{"formula": "ZrTi5N4", "sg": "C2/m", "case": "neutral N vacancy", "xc": "r²SCAN", "vacancy-induced change in total magnetic moment [μB]": 0.00}
{"formula": "Hf5Ir3 intermetallic", "sg": "P6122", "case": "neutral vacancy on the Ir sublattice", "xc": "r²SCAN", "vacancy-induced change in total magnetic moment [μB]": 0.00}
{"formula": "Pb4Bi2Te7", "sg": "R-3m", "case": "neutral Pb vacancy", "xc": "r²SCAN+rVV10", "vacancy-induced change in total magnetic moment [μB]": 0.00}
{"formula": "Ti2AlN (titanium aluminum nitride)", "sg": "P63/mmc", "case": "neutral vacancy on the Al sublattice", "xc": "r²SCAN", "vacancy-induced change in total magnetic moment [μB]": 1.33}
{"formula": "Tb3Se4 (terbium selenide)", "sg": "I-43d", "case": "neutral vacancy on the Se sublattice", "xc": "r²SCAN+rVV10", "remark": "4f moments left out", "vacancy-induced change in total magnetic moment [μB]": 0.00}
{"formula": "Zr6ON2", "sg": "Pnnm", "case": "neutral N vacancy", "xc": "r²SCAN", "vacancy-induced change in total magnetic moment [μB]": 0.00}
{"formula": "Lu2WO6", "sg": "P2/c", "case": "neutral W vacancy", "xc": "r²SCAN", "vacancy-induced change in total magnetic moment [μB]": 0.00}
{"formula": "LiHoW2O8 (lithium holmium tungsten oxide)", "sg": "C2/c", "case": "neutral vacancy on the W sublattice", "xc": "r²SCAN", "remark": "4f moments left out", "vacancy-induced change in total magnetic moment [μB]": 0.00}
{"formula": "In3VO6 (indium vanadium oxide)", "sg": "Ia-3", "case": "neutral vacancy on the vanadium sublattice", "xc": "r²SCAN+U", "vacancy-induced change in total magnetic moment [μB]": 1}
{"formula": "Sc4GeN3", "sg": "P63/mmc", "case": "neutral N vacancy", "xc": "r²SCAN", "vacancy-induced change in total magnetic moment [μB]": 0.00}
{"formula": "chalcopyrite AlCuTe2", "case": "neutral vacancy on the Cu sublattice", "xc": "r²SCAN+rVV10", "vacancy-induced change in total magnetic moment [μB]": 0.00}
{"formula": "Mg3HgS4 (magnesium mercury sulfide)", "sg": "I-42m", "case": "neutral vacancy on the S sublattice", "xc": "HSE", "vacancy-induced change in total magnetic moment [μB]": 0.00}
{"formula": "Ag2Ga2SeS3", "sg": "C2", "case": "neutral Ag vacancy", "xc": "r²SCAN", "vacancy-induced change in total magnetic moment [μB]": 0.00}
{"formula": "Cu2GaGePS3", "sg": "Cm", "case": "neutral Cu vacancy", "xc": "r²SCAN", "vacancy-induced change in total magnetic moment [μB]": 0.00}
{"formula": "cerium brannerite (CeO6Ti2)", "case": "neutral vacancy on the Ti sublattice", "xc": "r²SCAN", "vacancy-induced change in total magnetic moment [μB]": 0.00}
{"formula": "cubic perovskite CsHgF3", "sg": "Pm-3m", "case": "neutral F vacancy", "xc": "r²SCAN+rVV10", "remark": "unsure", "vacancy-induced change in total magnetic moment [μB]": 0.00}
{"formula": "BaFeO6Te", "sg": "P312", "case": "neutral vacancy on the Te sublattice", "xc": "r²SCAN+U", "vacancy-induced change in total magnetic moment [μB]": 0.00}
{"formula": "reidite (O4SiZr)", "case": "neutral vacancy on the O sublattice", "xc": "HSE", "vacancy-induced change in total magnetic moment [μB]": 0.00}
{"formula": "ThHfZr2N4", "sg": "R3m", "case": "neutral N vacancy", "xc": "r²SCAN", "vacancy-induced change in total magnetic moment [μB]": 0.00}
{"formula": "LaGaTe2 (lanthanum gallium telluride)", "sg": "Pmc21", "case": "neutral vacancy on the Ga sublattice", "xc": "r²SCAN", "vacancy-induced change in total magnetic moment [μB]": 0.00}
{"formula": "Au2InAl intermetallic", "sg": "P21/m", "case": "neutral vacancy on the In sublattice", "xc": "r²SCAN", "vacancy-induced change in total magnetic moment [μB]": 0.00}
{"formula": "Fe3PtN", "sg": "Pm-3m", "case": "neutral N vacancy", "xc": "r²SCAN", "vacancy-induced change in total magnetic moment [μB]": 0.82}
{"formula": "La3Pd3Cu2 intermetallic", "sg": "P-62m", "case": "neutral vacancy on the Pd sublattice", "xc": "r²SCAN", "vacancy-induced change in total magnetic moment [μB]": 0.00}
{"formula": "Li4FeNbW2O12", "sg": "P1", "case": "neutral O vacancy", "xc": "r²SCAN+U", "vacancy-induced change in total magnetic moment [μB]": 0.00}